amorphous In-Ga-Zn oxide (In:Ga:Zn = 2:1:1), O atom (bonded to 1 In, 2 Ga and 1 Zn; 3.17 Å from the defect) at interstitial H (charge +1; as a hydroxyl; nearest metals Ga at 2.3 Å, Zn at 2.5 Å, In at 2.7 Å, Ga at 2.7 Å and Zn at 2.8 Å) by HSE06 on r2SCAN geometries (remark: such values missed their lab check; a learned potential made the glass) → ¹⁷O quadrupole coupling C_Q (eQV_zz/h) 2.97 MHz
RuOF* → RuO* + F* on Ru(0001) already carrying 13.8 × 10¹⁴ Zn adatoms/cm², supercell area of 1.02 nm² by harmonic transition-state theory on rev-vdW-DF2 (remark: this method missed its lab check on clean surfaces' barriers) → log10 k$_f$(200 °C) in s⁻¹ 11.0, log10 k$_f$(300 °C) in s⁻¹ 11.3, log10 k$_f$(400 °C) in s⁻¹ 11.6
c-silicon, fluorine-gold pair ($\mathrm{F_{i}}$–$\mathrm{Au_{Si}}$), q = -1, S = 1/2, approximate Cs symmetry by DD-PBE0 on HSE06 geometries (remark: sensitive to the k-mesh) → total net spin on gold atoms 0.15 electrons, total net spin on fluorine atoms 0.01 electrons, total net spin on silicon atoms 0.83 electrons
4H-SiC (P63mc), interstitial Fe, net spin 2 μB at charge 0 and 1 μB at charge -1 by DFT (r2SCAN) (remark: such values missed their lab check) → luminescence band width at 0 K for capture of a hole by the defect with charge -1 0.33 eV
the gas-phase ion-pair formation e⁻ + AlMe(hfac) → Al(hfac)⁻ + CH3⁺ + e⁻, hfac: hexafluoroacetylacetonato by B2GP-PLYP-D3(BJ)//ωB97X-D3(BJ) (remark: not checked against measurements) → minimum energy thermochemically required for the reaction at 0 K 10.54 eV
Al$_2$O$_3$(0001) (α phase, clean surface), N atom (bonded to 2 C and Si, and to Al of the surface; one of 2 alike) of intact adsorbed SiMe2(NMe2)2, surface coverage 0.73 nm⁻² by HSE06 ΔSCF on r2SCAN+rVV10 geometries (remark: its lab check passed, but had no case like this; at best metastable, as a reacted form is lower) → N 1s XPS binding energy referred to the vacuum level of the surface before adsorption and calibrated to a single measured peak 405.36 eV
β-Si$_3$N$_4$(0001) with a mixed termination of 6.0 NH$_2$ nm⁻² and 6.0 NH nm⁻², etch step (*N)2(*NH)SiF + HF(g) → (*N)2SiF2···*NH2 (HF adding across the Si-N back bond (to *NH); biaxially strained by -4%), cell area 1.38 nm² by RPBE//r2SCAN+rVV10 (remark: not checked against measurements) → reactant adsorption energy (negative if bound) -0.22 eV, energy change on forming the product from the separated reactants 0.86 eV
hydrogenated silicon-rich silicon nitride (SRN, a-SiN:H, H atomic fraction 13%) represented by Si$_{52}$N$_{56}$H$_{16}$, reaction Si-N + NH3 → Si-NH2 + H-N of one molecule with one Si-N bond, at one 1.83 Å bond picked for a low product, with the attacked Si bonded to 3 N and 1 Si, and the leaving N to 3 Si at angles of 114° and 125° to the bond, in the product by r2SCAN+rVV10 (remark: the glass is a bond-switching model) → QTAIM charge of the attacked Si center 2.32 e, leaving N Bader charge -1.97 e, Bader effective charge of the N atom originating from the molecule -1.64 e, net Bader charge on the transferring H 0.41 e
m-hafnium oxide, rhodium dopant on a hafnium site (RhHf), optimal growth conditions for doping, Rh at -0.32 eV and Hf at -8.85 eV on a chemical-potential scale where the pure elements are 0 by r2SCAN with HSE06 band edges (remark: not checked against measurements) → E$_{form}$ (E$_F$ at midgap) 0.86 eV
wz-GaN with a cation-site Yb concentration of 16.7%, zero stress, one Ga$_{40}$Yb$_8$N$_{48}$ SQS supercell, coherent switching path through the planar layered-hexagonal structure by HSE06 on r2SCAN+rVV10 geometries (remark: 4f levels left out) → calculated energy band gap (at the transition state) 2.39 eV
two-atom system of uncharged Zn and Xe in free space, lowest electronic state found, unrestricted calculation by scalar-relativistic r2SCAN → spin-squared expectation value ⟨S²⟩ at 0.3 Å 0.00, spin-squared expectation value ⟨S²⟩ at 0.35 Å 0.00, spin-squared expectation value ⟨S²⟩ at 0.4 Å 2.00, spin-squared expectation value ⟨S²⟩ at 0.45 Å 6.01, spin-squared expectation value ⟨S²⟩ at 0.5 Å 6.00, spin-squared expectation value ⟨S²⟩ at 0.6 Å 1.01
non-crystalline In–Ga–Zn oxide with [In]:[Ga]:[Zn] = 1:4:1, O atom (neighbours Ga at 1.83 Å (which has 4 O), Ga at 1.92 Å (5 O), Ga at 1.98 Å (5 O)), quenched structure 1, no defects by HSE06 ΔSCF on r2SCAN geometries (remark: not checked against measurements; a learned potential made the glass) → O 1s BE shift vs. mean O BE of the defect-free film -0.30 eV
I-transfer step from adsorbed Al(CH$_3$)I$_2$ to the Mo(110) surface, Al(CH$_3$)I$_2$* → Al(CH$_3$)I* + I* by optB88-vdW//rev-vdW-DF2 (remark: the same calculation in rev-vdW-DF2 missed its lab check; the path may not begin at the reactant's pose) → apparent activation energy relative to the gas-phase reactant -0.94 eV
ZnInGaO4 (R3m), V on Ga's site, ordered model, charge +2, no free-carrier scattering, 1e20 defects/cm³ by r2SCAN + T-matrix and Boltzmann transport (remark: this method missed its lab check on dopants that give free carriers; the defect's scattering is probably a little low; the real, disordered material conducts heat much less well) → average rate of phonon scattering by defects at 0.5 THz 0.010 ns⁻¹, average rate of phonon scattering by defects at 1 THz 0.14 ns⁻¹, average rate of phonon scattering by defects at 1.5 THz 0.63 ns⁻¹, average rate of phonon scattering by defects at 2 THz 2.2 ns⁻¹, average rate of phonon scattering by defects at 3 THz 30 ns⁻¹, average rate of phonon scattering by defects at 4 THz 38 ns⁻¹
amorphous ZrO$_2$ film with TiN(001) top and bottom electrodes and 5.2 × 10¹⁴ cm⁻² of extra oxygen, O atom (bonded to 1 Ti at 1.77 Å and 1 Zr at 2.01 Å with an angle of 137°; 2.0 Å into the amorphous ZrO2 from the electrode's outer plane) in a stack by DFT (r2SCAN) (remark: one small model of the interface) → Bader atomic charge Q$_B$(O) in the electronic ground state -1.15 e, number of extra electrons on the core-ionised atom in bands within approximately 1 eV of the Fermi level 0.00
the gas-phase dissociative ionization e⁻ + Ta(NtBu)Br2 → Ta(NtBu)Br⁺ + Br + 2 e⁻ by r2SCAN-D4//ωB97X-D3(BJ) (remark: not checked against measurements) → minimum energy thermochemically required for the reaction at 0 K 11.53 eV
YMg$_4$Cu (No. 65), r2SCAN-relaxed structure, c < a < b by r2SCAN+SOC → average carrier speed at the Fermi level 5.28 ×10⁵ m/s
non-crystalline In–Ga–Zn oxide with [In]:[Ga]:[Zn] = 1:1:2, O atom (neighbours Ga at 1.90 Å (which has 4 O), Ga at 1.90 Å (4 O), Ga at 2.04 Å (4 O); 2.67 Å from the defect) at an O vacancy holding one H (charge -1; as H on metal; the missing O was bonded to 2 Ga and 1 Zn; nearest metals In at 1.8 Å, Zn at 2.1 Å, Ga at 2.7 Å, In at 3.0 Å and Ga at 3.1 Å) by HSE06 on r2SCAN geometries (remark: such values missed their lab check; a learned potential made the glass; it may ionize in a larger cell; metals trap two of the electrons, and in HSE06 such forms are almost never as stable as charge +1) → ¹⁷O quadrupole coupling C_Q (eQV_zz/h) 5.60 MHz, EFG tensor asymmetry 0.42
tungsten carbide (No. 187), suspended (10$\bar{1}$0)-oriented film, 1.77 nm in thickness,, thickness: 14 atomic layers, surfaces: nonequivalent, top termination: C, temperature: 300 K, current direction: [0001] by RPBE on rescaled r2SCAN geometries (remark: not checked against measurements; functionals differ widely on its moments) → Sharvin conductance per unit width with E$_F$ shifted by -0.2 eV 11.9 G₀/nm, Sharvin conductance per unit width with E$_F$ shifted by -0.1 eV 12.1 G₀/nm, Sharvin conductance per unit width with E$_F$ shifted by +0.1 eV 11.7 G₀/nm, Sharvin conductance per unit width with E$_F$ shifted by +0.2 eV 11.3 G₀/nm
clean W(110) surface, surface W atom (bonded to 10 W, and to Hf and I of the adsorbate; level with the adsorbate-free surface's top heavy atom; one of 4 alike) beside intact adsorbed HfI4, surface coverage 0.88 nm⁻² by PBEsol ΔSCF on r2SCAN+rVV10 geometries (remark: its lab check passed, but had no case like this; partly dissociated, with a bond stretched by over 18%) → W 4f7/2 binding energy (referenced to the Fermi level, calibrated to one measured line) 31.08 eV, XPS chemical shift of W 4f7/2 from the substrate component -0.31 eV
Al-site Mo at the [001] symmetric tilt Σ5 (210) boundary in the L1₂ intermetallic Al$_3$Sc, substitutional at an Al site 2.9 Å from the GB plane, one solute per 1.12 nm² by DFT (r2SCAN) (remark: not checked against measurements) → ΔE$_{seg}$ from a substitutional site in bulk Al$_3$Sc (negative = attractive) -0.45 eV
a-In-Zn-O (In:Zn = 5:1) containing an H_i defect, -1 charge state, OH with O bonded to Zn (1.97 Å) and In×2 (2.13/2.36 Å), d(H···O) = 1.36 Å to the next O by DFT (r2SCAN) (remark: a learned potential made the glass; this method's wavenumbers just missed their lab check) → harmonic ν(O-H) 2120 cm-1, O–H distance 1.048 angstrom, net charge on H by Bader partitioning 0.62 e
InP (F-43m) with Mg on 6.25% of the In sites (1.2×10²¹ cm⁻³), periodic array of neutral dopants, at the undoped r2SCAN+rVV10 lattice, no spin-orbit coupling by LAK on r2SCAN geometries (remark: the same calculation in HSE06 missed its lab check) → calculated host band gap change from the same number of free holes alone (jellium countercharge, no dopant atoms) 0.018 eV, upward shift of the absorption onset energy (pristine host, same hole density, uniform neutralising background) 0.477 eV, m*$_{opt}$ (undoped host + jellium, same hole concentration) 0.581 m₀, bare plasma frequency ω$_p$ of the pristine host at equal hole density in a uniform neutralising background 1.71 eV
molybdenum phosphide (No. 187), hydrogen interstitial ($\mathrm{H_{i}}$), in equilibrium with H$_2$ at 1 bar, compound phases excluded by RPBE on rescaled r2SCAN geometries (remark: not checked against measurements) → base-10 logarithm of the solid solubility of hydrogen at 100 °C in atoms per matrix atom -13.2, base-10 logarithm of the solid solubility of hydrogen at 400 °C in atoms per matrix atom -9.0, base-10 logarithm of the solid solubility of hydrogen at 800 °C in atoms per matrix atom -7.0
amorphous SiO$_2$ surface with an OH density of 4.1 nm⁻², reaction O-H* + MoCl5 → O-MoCl4* + HCl at a full inhibitor layer of trimethoxy(phenyl)silane (bound by SiPh(OMe)3 + H* → SiC8H11O2* + CH4O; 2.1 per nm²), surface cell area 1.45 nm² by HSE06-D3(BJ)//r2SCAN+rVV10 (remark: not checked against measurements; one patch of a glass that a learned potential made; the slab has a lower form) → E(separated products) − E(separated reactants) 0.29 eV
amorphous In-Ga-Zn oxide (In:Ga:Zn = 1:1:4), In atom (bonded to 5 O; 2.62 Å from the defect) at an O vacancy (charge +2; the missing O was bonded to 2 In, 1 Ga and 1 Zn; nearest metals In at 1.9 Å, Zn at 2.0 Å, Ga at 2.4 Å, In at 2.6 Å and Zn at 3.2 Å) by LAK on r2SCAN geometries (remark: such values missed their lab check, which had only other elements; a learned potential made the glass) → C_Q (e²qQ/h) of ¹¹⁵In -458 MHz
clean TiN (100) facet, bis(ethylcyclopentadienyl)ruthenium adsorbed on a full inhibitor layer of acetic acid (bound by AcOH → C2H3O2* + ½ H2; 5.6 per nm²), 1.78 nm² periodic slab, gas held at 10 Pa by transition-state theory on optB88-vdW//r2SCAN+rVV10 (remark: not checked against measurements; with estimated vibrations) → log10(equilibrium coverage) of the molecularly adsorbed species at 250 °C, as a fraction of sites and with reactions neglected -7.9
TaCl$_5$ on an initially clean TiO$_2$(101) surface, anatase polymorph, molecular adsorbate, areal density 0.86 nm⁻² by r2SCAN+rVV10 (remark: not checked against measurements) → adsorption energy (negative if bound) -2.13 eV
2H-molybdenum diselenide (No. 194), arsenic dopant on a selenium site (AsSe), optimal growth conditions for doping, As at -0.19 eV and Se at -0.87 eV on a chemical-potential scale where the pure elements are 0 by r2SCAN+rVV10 with HSE06 band edges + a hydrogenic model with r2SCAN's band mass (remark: not checked against measurements) → formation energy at the VBM for charge state 0 1.03 eV
gaseous AlCpH2, name: (cyclopentadienyl)dihydridoaluminium by binary-encounter-Bethe (BEB) theory on Hartree-Fock orbitals with an ωB97M-V threshold (remark: not checked against measurements) → electron-impact total ionization cross section (TICS) at 10 eV 0.359 Å², electron-impact total ionization cross section (TICS) at 12 eV 1.18 Å², electron-impact total ionization cross section (TICS) at 15 eV 2.79 Å², electron-impact total ionization cross section (TICS) at 20 eV 5.89 Å², electron-impact total ionization cross section (TICS) at 30 eV 10.4 Å², electron-impact total ionization cross section (TICS) at 50 eV 13.8 Å²
F⁻-induced scission of the Ti–O bond of Ti(OH)$_3$-OSi(OH)$_3$ (a model cluster for Ti silicate) in water, 3 extra explicit H2O, [etchant] = 1 M, incoming ligand coordinates to the metal first by PBE0-D3(BJ)/SMD//B3LYP-D4 (remark: this method missed its lab check; includes the metal's uptake of water; the metal may hold too few waters; forms with a further bridge, which can be much lower, were left out) → relative Gibbs energy of the pre-reactive complex (25 °C, separated reactants as zero) -9.6 kJ/mol, G(TS1) − G(separated reactants) for Ti–F formation at 25 °C 9.0 kJ/mol, free-energy difference at 25 °C (first intermediate, with the bond intact and a non-water entering group attached to the metal, minus separated reactants) -31.4 kJ/mol, G(TS2, 2 H transfers) − G(separated reactants) at 25 °C 15.1 kJ/mol, Gibbs free energy of the second intermediate (bond intact, new non-water ligand on the metal) relative to the separated reactants at 25 °C 3.1 kJ/mol, Gibbs free energy of TS3 (Ti-O bond cleavage) relative to the separated reactants at 25 °C 8.4 kJ/mol
dititanium nitride (No. 136), vacancy-mediated migration of germanium, Ti sublattice, paired with V_Ti, rich limits at the elemental references or the onset of spontaneous vacancy formation, other compounds not considered by DFT (r2SCAN) (remark: this method missed its lab check; diffusion in real samples may be far faster) → activation energy of diffusion with equilibrium vacancies, Ti-rich 5.28 eV, activation energy of diffusion with equilibrium vacancies, N-rich 3.07 eV